Calculated properties

An antimony atom occupying a zinc lattice site in ordered ZnSe0.25S0.75 (P-43m) (an ordered alloy) was studied in r2SCAN, where its Q_Bader(Sb), q = +2 equals 1.33 e, its Q_Bader(Sb), q = +1 equals 1.19 e, its Q_Bader(Sb), q = 0 equals 0.85 e and its Q_Bader(Sb), q = -1 equals 0.57 e.